DFT results

Compound & Space group & Theory & Result & experiment \\
\hline
Te & #186 & r2SCAN+rVV10 shifted to the HSE06 gap & long-wavelength index of refraction 6.53; electronic contribution to the dielectric constant 42.7; n at 589 nm 4.24; long-wavelength refractive-index anisotropy 0.112; double refraction for 589 nm light 0.962; direct-transition absorption onset at α = 1 × 10⁴ cm⁻¹ 0.61 eV & Te (P3121): size of the birefringence = 1.45 (single crystal); Te (trigonal, P3121): refractive index = 4.8 (polycrystal, extrapolated to infinite wavelength), electronic permittivity = 22.9 (in the basal plane) \\
HgTeF$_{6}$ & #163 & r2SCAN shifted to the HSE06 gap & long-wavelength index of refraction 1.80; electronic contribution to the dielectric constant 3.24; n at 589 nm 1.90; long-wavelength refractive-index anisotropy 0.061; double refraction for 589 nm light 0.070; Abbe number V$_{d}$ 9.5 & - \\
monoclinic KGdW$_{2}$O$_{8}$ & - & r2SCAN shifted to the HSE06 gap & long-wavelength index of refraction 2.06; electronic contribution to the dielectric constant 4.23; n at 589 nm 2.11; long-wavelength refractive-index anisotropy 0.045; double refraction for 589 nm light 0.048; Abbe number V$_{d}$ 31 & refractive index = 2.02 (at 800 nm) \\
GdAt2Cl & C2/m & r2SCAN+rVV10 shifted to the HSE06 gap & long-wavelength index of refraction 2.00; electronic contribution to the dielectric constant 4.00; n at 589 nm 2.07; long-wavelength refractive-index anisotropy 0.114; double refraction for 589 nm light 0.136; Abbe number V$_{d}$ 19 & - \\
Eu$_{2}$ZnO$_{2}$BrCl & #107 & r2SCAN shifted to the HSE06 gap & long-wavelength index of refraction 2.03; electronic contribution to the dielectric constant 4.12; n at 589 nm 2.13; long-wavelength refractive-index anisotropy 0.070; double refraction for 589 nm light 0.134; direct-transition absorption onset at α = 1 × 10⁴ cm⁻¹ 2.50 eV & - \\
TlBiVBr$_{6}$ & #163 & r2SCAN+U+rVV10 shifted to the HSE06 gap & long-wavelength index of refraction 2.10; electronic contribution to the dielectric constant 4.42; n at 589 nm 2.21; long-wavelength refractive-index anisotropy 0.041; double refraction for 589 nm light 0.050; Abbe number V$_{d}$ 14 & - \\
Tl2TiI4Br2 & C2/m & r2SCAN+rVV10 shifted to the HSE06 gap & long-wavelength index of refraction 2.55; electronic contribution to the dielectric constant 6.48; n at 589 nm 3.30; long-wavelength refractive-index anisotropy 0.085; double refraction for 589 nm light 0.328; direct-transition absorption onset at α = 1 × 10⁴ cm⁻¹ 1.98 eV & - \\
Rb$_{4}$PdO$_{2}$ & #166 & r2SCAN+rVV10 shifted to the HSE06 gap & long-wavelength index of refraction 2.01; electronic contribution to the dielectric constant 4.02; n at 589 nm 2.14; long-wavelength refractive-index anisotropy 0.011; double refraction for 589 nm light 0.019; direct-transition absorption onset at α = 1 × 10⁴ cm⁻¹ 2.67 eV & - \\
GeN$_{4}$H$_{10}$F$_{6}$ & #14 & r2SCAN+rVV10 shifted to the HSE06 gap & long-wavelength index of refraction 1.49; electronic contribution to the dielectric constant 2.22; n at 589 nm 1.50; long-wavelength refractive-index anisotropy 0.008; double refraction for 589 nm light 0.009; Abbe number V$_{d}$ 98 & GeN4H10F6 (phase not stated): refractive index = 1.452 (at 589 nm, least principal value) \\
KNaTeBr$_{6}$ & #149 & r2SCAN shifted to the HSE06 gap with spin–orbit coupling & long-wavelength index of refraction 2.10; electronic contribution to the dielectric constant 4.39; n at 589 nm 2.30; long-wavelength refractive-index anisotropy 0.004; double refraction for 589 nm light 0.015; Abbe number V$_{d}$ 5.6 & - \\
RbLiThSe$_{3}$ & #63 & r2SCAN+rVV10 shifted to the HSE06 gap & long-wavelength index of refraction 2.28; electronic contribution to the dielectric constant 5.21; n at 589 nm 2.42; long-wavelength refractive-index anisotropy 0.181; double refraction for 589 nm light 0.235; Abbe number V$_{d}$ 11 & - \\
C$_{12}$H$_{12}$CrO$_{6}$ & #161 & r2SCAN+rVV10 shifted to the HSE06 gap & long-wavelength index of refraction 1.83; electronic contribution to the dielectric constant 3.36; n at 589 nm 1.89; long-wavelength refractive-index anisotropy 0.047; double refraction for 589 nm light 0.036; Abbe number V$_{d}$ 20 & - \\
K4La3BiO8 & R-3m & r2SCAN shifted to the HSE06 gap with spin–orbit coupling & long-wavelength index of refraction 1.98; electronic contribution to the dielectric constant 3.91; n at 589 nm 2.04; long-wavelength refractive-index anisotropy 0.133; double refraction for 589 nm light 0.149; Abbe number V$_{d}$ 20 & - \\
SrCaZnBi$_{2}$ & #36 & r2SCAN+rVV10 shifted to the HSE06 gap & long-wavelength index of refraction 3.77; electronic contribution to the dielectric constant 14.2; n at 589 nm 4.59; long-wavelength refractive-index anisotropy 0.060; double refraction for 589 nm light 0.108; direct-transition absorption onset at α = 1 × 10⁴ cm⁻¹ 0.45 eV & - \\
H3B3O6 & Pnma & r2SCAN+rVV10 shifted to the HSE06 gap & long-wavelength index of refraction 1.51; electronic contribution to the dielectric constant 2.27; n at 589 nm 1.52; long-wavelength refractive-index anisotropy 0.135; double refraction for 589 nm light 0.138; Abbe number V$_{d}$ 87 & refractive index = 1.507 (orthorhombic, HBO2-III, at 589 nm, greatest principal value) \\
monoclinic Gd$_{2}$W$_{3}$O$_{12}$ & - & r2SCAN shifted to the HSE06 gap & long-wavelength index of refraction 2.03; electronic contribution to the dielectric constant 4.12; n at 589 nm 2.07; long-wavelength refractive-index anisotropy 0.063; double refraction for 589 nm light 0.069; Abbe number V$_{d}$ 34 & - \\
Ag2ReCl6 & R-3 & r2SCAN+rVV10 shifted to the HSE06 gap & long-wavelength index of refraction 2.13; electronic contribution to the dielectric constant 4.53; n at 589 nm 2.25; long-wavelength refractive-index anisotropy 0.066; double refraction for 589 nm light 0.092; direct-transition absorption onset at α = 1 × 10⁴ cm⁻¹ 2.78 eV & - \\
CuAsSe2 & Pnma & r2SCAN+rVV10 shifted to the HSE06 gap & long-wavelength index of refraction 3.94; electronic contribution to the dielectric constant 15.5; n at 589 nm 4.31; long-wavelength refractive-index anisotropy 0.839; double refraction for 589 nm light 0.709; direct-transition absorption onset at α = 1 × 10⁴ cm⁻¹ 0.94 eV & - \\
Cs$_{2}$AgNbS$_{4}$ & #70 & r2SCAN+rVV10 shifted to the HSE06 gap & long-wavelength index of refraction 2.17; electronic contribution to the dielectric constant 4.72; n at 589 nm 2.32; long-wavelength refractive-index anisotropy 0.122; double refraction for 589 nm light 0.139; Abbe number V$_{d}$ 9.3 & - \\
Rb$_{2}$K$_{2}$ZnSb$_{2}$ & #166 & r2SCAN+rVV10 shifted to the HSE06 gap & long-wavelength index of refraction 2.34; electronic contribution to the dielectric constant 5.47; n at 589 nm 2.92; long-wavelength refractive-index anisotropy 0.547; double refraction for 589 nm light 1.032; direct-transition absorption onset at α = 1 × 10⁴ cm⁻¹ 2.16 eV & - \\
BaGa$_{2}$O$_{4}$ & #9 & r2SCAN shifted to the HSE06 gap & long-wavelength index of refraction 1.74; electronic contribution to the dielectric constant 3.03; n at 589 nm 1.77; long-wavelength refractive-index anisotropy 0.036; double refraction for 589 nm light 0.038; Abbe number V$_{d}$ 41 & - \\
Li2NpO4 & Pnma & r2SCAN shifted to the HSE06 gap & long-wavelength index of refraction 2.03; electronic contribution to the dielectric constant 4.13; n at 589 nm 2.09; long-wavelength refractive-index anisotropy 0.017; double refraction for 589 nm light 0.004; Abbe number V$_{d}$ 26 & - \\
Ca$_{3}$MgO$_{4}$ & #65 & r2SCAN shifted to the HSE06 gap & long-wavelength index of refraction 1.81; electronic contribution to the dielectric constant 3.26; n at 589 nm 1.83; long-wavelength refractive-index anisotropy 0.002; double refraction for 589 nm light 0.002; Abbe number V$_{d}$ 46 & - \\
IrPSe & #29 & r2SCAN shifted to the HSE06 gap & long-wavelength index of refraction 3.59; electronic contribution to the dielectric constant 12.9; n at 589 nm 3.99; long-wavelength refractive-index anisotropy 0.073; double refraction for 589 nm light 0.136; direct-transition absorption onset at α = 1 × 10⁴ cm⁻¹ 2.85 eV & - \\
K$_{6}$OCl$_{4}$ & #167 & r2SCAN+rVV10 shifted to the HSE06 gap & long-wavelength index of refraction 1.57; electronic contribution to the dielectric constant 2.46; n at 589 nm 1.59; long-wavelength refractive-index anisotropy 0.002; double refraction for 589 nm light 0.002; Abbe number V$_{d}$ 33 & - \\
Tl$_{2}$Cu$_{2}$ThTe$_{4}$ & #12 & r2SCAN+rVV10 shifted to the HSE06 gap & long-wavelength index of refraction 3.27; electronic contribution to the dielectric constant 10.7; n at 589 nm 4.16; long-wavelength refractive-index anisotropy 0.068; double refraction for 589 nm light 0.244; direct-transition absorption onset at α = 1 × 10⁴ cm⁻¹ 1.53 eV & - \\
NaCoNbSe$_{3}$ & #11 & r2SCAN shifted to the HSE06 gap & long-wavelength index of refraction 3.40; electronic contribution to the dielectric constant 11.5; n at 589 nm 3.39; long-wavelength refractive-index anisotropy 0.960; double refraction for 589 nm light 1.520; direct-transition absorption onset at α = 1 × 10⁴ cm⁻¹ 1.12 eV & - \\
MgCoF$_{5}$ & #15 & r2SCAN+U shifted to the HSE06 gap & long-wavelength index of refraction 1.52; electronic contribution to the dielectric constant 2.32; n at 589 nm 1.55; long-wavelength refractive-index anisotropy 0.119; double refraction for 589 nm light 0.138; Abbe number V$_{d}$ 30 & - \\
Y(SeO$_{4}$)Cl & #12 & r2SCAN shifted to the HSE06 gap & long-wavelength index of refraction 1.79; electronic contribution to the dielectric constant 3.21; n at 589 nm 1.82; long-wavelength refractive-index anisotropy 0.117; double refraction for 589 nm light 0.126; Abbe number V$_{d}$ 44 & - \\
YAl$_{3}$O$_{6}$ & #15 & r2SCAN shifted to the HSE06 gap & long-wavelength index of refraction 1.76; electronic contribution to the dielectric constant 3.09; n at 589 nm 1.78; long-wavelength refractive-index anisotropy 0.041; double refraction for 589 nm light 0.043; Abbe number V$_{d}$ 62 & - \\
LaMgGeBr & #166 & r2SCAN+rVV10 shifted to the HSE06 gap & long-wavelength index of refraction 3.10; electronic contribution to the dielectric constant 9.61; n at 589 nm 4.23; long-wavelength refractive-index anisotropy 0.165; double refraction for 589 nm light 0.077; direct-transition absorption onset at α = 1 × 10⁴ cm⁻¹ 1.56 eV & - \\
AuRhF$_{6}$ & #12 & r2SCAN+rVV10 shifted to the HSE06 gap & long-wavelength index of refraction 3.78; electronic contribution to the dielectric constant 14.3; long-wavelength refractive-index anisotropy 3.090; double refraction for 589 nm light 1.754; direct-transition absorption onset at α = 1 × 10⁴ cm⁻¹ 0.94 eV; theoretical onset–gap separation (E$_{onset}$ − E$_{gap}$) 0.02 eV & - \\